Calculated properties

| Formula | Case | Functional | Remark | Rice-Wang change in work of separation per solute atom, solute on the RuAl fracture surface (negative if embrittling) [eV] |
|---|---|---|---|---|
| RuAl(110)/O-terminated α-quartz SiO2(0001) coincidence interface with S substituted on Al sites | one solute atom per 1.26 nm², matched at 10:6 surface cells, rotated by 0°, SiO2 strained by 1.1% and -1% | PBEsol | the same calculation in r2SCAN missed its lab check; an idealized interface, with no sites tried inside the SiO2; the partner has distorted; the interface was relaxed in a higher electronic state; the conductor would break within itself first; the fracture surfaces are metastable; the bare oxygen-rich face may have a lower form | -1.05 |